[r2SCAN+rVV10//rev-vdW-DF2] dissociation of adsorbed TiF4 into TiF3* and F* on Al-terminated Al3Ti(110) bearing 5.7 C2H5 per nm², surface cell area 1.4 nm² (remark: the same calculation in rev-vdW-DF2 missed its lab check on clean surfaces' barriers; the barrier may be too high, as the path starts above the reactants' lowest state; the saddle has no imaginary mode on a rigid slab; the layer rearranges into a higher form than its reference, and a lower one may exist; any barrier to entering the layer is left out): transition-state energy relative to the gas-phase reactant = -0.49 eV
[r2SCAN+rVV10//rev-vdW-DF2] reaction SiH3N(CH3)2* → N(CH3)2* + SiH3* on Si-terminated PtSi(011) (axes b < a < c) precovered with 3.8 CH3 per nm², surface cell area 1.58 nm² (remark: the same calculation in rev-vdW-DF2 missed its lab check on clean surfaces' barriers; any barrier to entering the layer is left out): transition-state energy relative to the gas-phase reactant = -0.85 eV
[RPBE//rev-vdW-DF2] the reaction AlI3* → AlI2* + I* on Al-terminated θ-CuAl2(001) precovered with 2.2 acac per nm², 1.83 nm² cell, acac: acetylacetonate (remark: the layer has a lower arrangement that the search missed; the surface itself rearranges; the layer rearranges into a higher form than its reference, and a lower one may exist; the top lies below the separated reactants or products): transition-state energy relative to the gas-phase reactant = 0.56 eV
[rev-vdW-DF2] the reaction Ir(C2H4)2(Cp)* → Ir(C2H4)(Cp)* + C2H4* on Ir(211) precovered with 7.7 NH per nm², 1.82 nm² cell (remark: this method missed its lab check on clean surfaces' barriers; the barrier may be too high, as the path starts above the reactants' lowest state; DFT didn't follow the whole path): transition-state energy relative to the gas-phase reactant = -0.57 eV
[RPBE//rev-vdW-DF2] the reaction Ru(C6H6)(chd)* → Ru(chd)* + C6H6* on Ru(10-15) precovered with 5.9 O per nm², 1.69 nm² cell, chd: 1,3-cyclohexadiene (remark: the layer rearranges into a higher form than its reference, and a lower one may exist; the search may have missed a lower arrangement of the layer): transition-state energy relative to the gas-phase reactant = 0.09 eV
[RPBE//rev-vdW-DF2] the reaction MoO2I2* → MoOI2* + O* on Mo(110) precovered with 10.7 Si per nm², 1.12 nm² cell (remark: the surface itself rearranges; the layer rearranges into a higher form than its reference, and a lower one may exist; DFT didn't follow the whole path; a reactant or product has no intact minimum): transition-state energy relative to the gas-phase reactant = -1.43 eV, transition-state destabilization relative to the clean surface, both energies referenced to the gas (positive = less stable) = 2.21 eV
[rev-vdW-DF2] N2H4* decomposition to 2 NH2* on the acetylacetonate-covered Rh(211) surface (1.7 ligands/nm²), 1.78 nm² cell, acac: acetylacetonate (remark: this method missed its lab check on clean surfaces' barriers; any barrier to entering the layer is left out): transition-state energy relative to the gas-phase reactant = -1.36 eV
[optB88-vdW//rev-vdW-DF2] the reaction SiH2I2* → SiH2I* + I* on Si-terminated C54-TiSi2(111) precovered with 3.7 N(CH3)2 per nm², 1.36 nm² cell (remark: the same calculation in rev-vdW-DF2 missed its lab check on clean surfaces' barriers; the layer rearranges into a higher form than its reference, and a lower one may exist; any barrier to entering the layer is left out): transition-state energy relative to the gas-phase reactant = 0.07 eV
[r2SCAN+rVV10//rev-vdW-DF2] decomposition of adsorbed SiCl2 to adsorbed SiCl and adsorbed Cl on silicon-terminated Mo3Si(110) with 14.8 preadsorbed silicon atoms per square nanometer, surface cell area 1.35 nm² (remark: the same calculation in rev-vdW-DF2 missed its lab check on clean surfaces' barriers; the layer has a lower arrangement that the search missed): transition-state energy relative to the gas-phase reactant = -1.74 eV, transition-state destabilization relative to the clean surface, both energies referenced to the gas (positive = less stable) = 0.48 eV
[RPBE//rev-vdW-DF2] Si2H6(ads) → 2 SiH3(ads) on TaSi2(10-12) (Si-terminated) with a preadsorbed F coverage of 15.7 nm⁻², surface cell area 1.53 nm² (remark: the layer has a lower arrangement that the search missed; the barrier may be too high, as the path starts above the reactants' lowest state; the surface itself rearranges; counts from the reactant's rearranged layer; the top may be too high, as its layer is in a higher form than the reactant's; the search may have missed a lower arrangement of the layer; may include a further rebuilding of the surface; a lower path, on which other bonds change too, may exist): transition-state energy relative to the gas-phase reactant = 2.48 eV
[optB88-vdW//rev-vdW-DF2] the reaction RuF5* → RuF4* + F* on Ru/Si-terminated CsCl-type RuSi(110) precovered with 6.2 Cl per nm², 0.97 nm² cell (remark: the same calculation in rev-vdW-DF2 missed its lab check on clean surfaces' barriers; the saddle has no imaginary mode on a rigid slab; the surface itself rearranges; the search may have missed a lower arrangement of the layer): transition-state energy relative to the gas-phase reactant = -3.11 eV, transition-state destabilization relative to the clean surface, both energies referenced to the gas (positive = less stable) = 0.67 eV
[optB88-vdW//rev-vdW-DF2] reaction SiH3N(CH3)2* → SiH2N(CH3)2* + H* on Si-terminated CoSi2(111) precovered with 2.7 Me-amd per nm², 1.49 nm² cell, Me-amd: N,N'-dimethylacetamidinate (remark: the same calculation in rev-vdW-DF2 missed its lab check on clean surfaces' barriers; the layer has a lower arrangement that the search missed): transition-state energy relative to the gas-phase reactant = 0.21 eV
[r2SCAN+rVV10//rev-vdW-DF2] SiH2I2* dissociation into SiHI2* and H* on the Si-terminated (112) surface of tetragonal WSi2 with 14.5 preadsorbed F atoms per nm², surface cell area 1.24 nm² (remark: the same calculation in rev-vdW-DF2 missed its lab check on clean surfaces' barriers; the layer has a lower arrangement that the search missed; the surface itself rearranges; counts from the reactant's rearranged layer; may include a further rebuilding of the surface; only an estimate, as no saddle converged): transition-state energy relative to the gas-phase reactant = 1.16 eV, transition-state destabilization relative to the clean surface, both energies referenced to the gas (positive = less stable) = 1.57 eV
[RPBE//rev-vdW-DF2] Si2Cl6* → 2 SiCl3* on mixed Ni/Si-terminated NiSi(111) with 2.6 PF3/nm² preadsorbed, surface cell area 1.16 nm² (remark: only an estimate, as no saddle converged; further bonds break past the saddle): transition-state energy relative to the gas-phase reactant = 3.44 eV
[optB88-vdW//rev-vdW-DF2] SiH3CH3* dissociation into SiH2CH3* and H* on the Si-terminated (112) surface of tetragonal MoSi2 with 16.9 preadsorbed F atoms per nm², surface cell area 1.24 nm² (remark: the same calculation in rev-vdW-DF2 missed its lab check on clean surfaces' barriers; the layer has a lower arrangement that the search missed; the surface itself rearranges; the layer rearranges into a higher form than its reference, and a lower one may exist; may include a further rebuilding of the surface; only an estimate, as no saddle converged): transition-state energy relative to the gas-phase reactant = 1.07 eV